Calculated properties

HfO2 (hafnium(IV) oxide) (space group Pca21), complex formed by carbon substituting for oxygen and carbon substituting for oxygen, charge +2, at a 4-fold site of O, C1 symmetry, local vibrational mode: the only one, mainly a stretch of C-C by RPBE at r2SCAN's lattice (remark: its lab check passed, but had no case like this) => harm. freq. 1804 cm^-1
a-SiO2 terminated by OH at an areal density of 4.1 nm⁻², band of the O-H stretch of weakly hydrogen-bonded OH bonded to Si (one mode per cell) at the reacting site after the step O-H* + O-Si(nPr)Cl2* → (O)2Si(nPr)Cl* + HCl (earlier: Si(nPr)Cl3 binds at O-H and loses Cl as HCl), A_cell = 1.5 nm² by rev-vdW-DF2 (remark: such values missed their lab check in r2SCAN+rVV10; one small patch, and a learned potential made the glass; the product may have lower forms) => harm. freq. 3640 cm^-1
β-Si3N4(0001) functionalized with NH2 at 6.0/nm² and NH at 6.0/nm², gain peak (mostly the N-H stretch of hydrogen-bonded NH bonded to two Si) in the infrared difference spectrum (after less before, reacting groups only, field normal to the surface, 20 cm-1 line width) of the step N-H* + B2H6 → N-B2H5* + H2, A_cell = 1.5 nm² by r2SCAN+rVV10 (remark: such values missed their lab check in r2SCAN+rVV10; the product may have lower forms) => harm. freq. 3305 cm^-1
wurtzite gallium mononitride (space group P63mc), nitrogen on the gallium site, charge +3, Cs symmetry, local vibrational mode: the 2nd highest of 6 by RPBE at r2SCAN's lattice => harm. freq. 922 cm^-1
diamond-cubic Ge (space group Fd-3m), Si on Ge's site next to interstitial Li, at the measured lattice, charge +1, C2v symmetry, local vibrational mode: the 3rd highest of 6 by r²SCAN => harm. freq. 381 cm^-1, harmonic vibrational frequency (64-site supercell, single k-point) 380 cm^-1, vibrational frequency in the harmonic approximation with lithium-6 rather than lithium-7 in the defect centre 407 cm^-1
Mo(110) with O occupying threefold hollows at half-monolayer coverage, (2×1), band of the up-and-down vibration of H bonded to three Mo (mixed with the in-plane vibration of H bonded to three Mo; one mode per cell) at the reacting site after the step NH3 → NH2* + H* (NH3 dissociates at a bond to H), A_cell = 1.1 nm² by PBEsol (remark: such values missed their lab check in r2SCAN+rVV10; the product may have lower forms) => harm. freq. 1321 cm^-1
W(110), with half a layer of O in threefold hollows (2×1), band of the Hf-O stretch of O bonded to Hf and two W (mixed with the W-O stretch of O bonded to Hf and two W; one mode per cell) at the reacting site after the step HfCl4 → HfCl3* + Cl*, 1.1 nm² cell by PBEsol (remark: such values missed their lab check in r2SCAN+rVV10; the product may have lower forms) => harm. freq. 643 cm^-1
zinc-blende InP (space group F-43m), interstitial H next to interstitial H, charge 0, D2d symmetry, local vibrational mode: the 2nd highest of 3, mainly a rattling of the whole H2 molecule, 2-fold degenerate by PBEsol at r2SCAN's lattice => harmonic vibrational frequency (64-site supercell, single k-point) 672 cm^-1
zinc blende ZnS (space group F-43m), complex formed by aluminum substituting for zinc and a hydrogen interstitial defect, charge 0, C3v symmetry, local vibrational mode: the 5th highest of 5, in a phonon gap by r²SCAN (remark: its lab check passed, but had no case like this) => harm. freq. 229 cm^-1, harmonic vibrational wavenumber after ³²S → ³⁴S substitution of one S atom 2.58 Å from the Al of the defect 227 cm^-1
adsorbate-free Ru(0001), band of the bend of CH bonded to two C, Pt and Ru (the 6th highest in wavenumber of 8 such; one mode per cell) at the reacting site after the step Pt(MeCp)Me3 → C9H15Pt* + H* (Pt(MeCp)Me3 dissociates at a C-H bond of the ring's methyl), A_cell = 1.0 nm² by PBEsol (remark: such values missed their lab check in r2SCAN+rVV10; the product may have lower forms) => harm. freq. 829 cm^-1
Ir(111), with a quarter layer of O in fcc hollows (2×2), band of the C-H stretch of CH2 bonded to two C (the highest in wavenumber of 3 such; 2 modes per cell) at the reacting site after the step Ru(EtCp)2 → C14H17Ru* + H* (Ru(EtCp)2 dissociates at a C-H bond of an ethyl's CH3), A_cell = 1.0 nm² by rev-vdW-DF2 (remark: such values missed their lab check in r2SCAN+rVV10; the product may have lower forms) => intensity-weighted band center in the harmonic approximation 2917 cm^-1
otherwise H-terminated Si(110), band of the bend of SiH bonded to three Si (mixed with the bend of SiH bonded to Ge and two Si; one mode per cell) beside the reacting site before the step SiH2Cl2(g) → SiHCl2* + H* (at two bonded surface atoms (bare Ge and bare Ge)), A_cell = 1.3 nm² by PBEsol => harm. freq. 601 cm^-1
a-InGaZnO4 terminated by OH at an areal density of 6.9 nm⁻², band of the Al-O stretch of OH bonded to Al and In (2 modes per cell) at the reacting site before the step O-H* + O-AlMe2* → (O)2AlMe* + CH4 (earlier: AlMe3 monomer binds at O-H and loses Me as CH4), A_cell = 1.2 nm² by r2SCAN+rVV10 (remark: such values missed their lab check in r2SCAN+rVV10; one small patch, and a learned potential made the glass; noisy force constants) => intensity-weighted band center in the harmonic approximation 522 cm^-1, harmonic frequency ω of the deuterated analog (D for H) 486 cm^-1